{"compound": "trigonal GdO", "space_group": "P-3m1, no. 164", "method": "r2SCAN meta-GGA", "average volume per atom [A^3/atom]": 19.8}
{"compound": "cubic CuNiSc₂", "space_group": "Pm-3m, no. 221", "method": "r2SCAN meta-GGA", "average volume per atom [A^3/atom]": 16.2}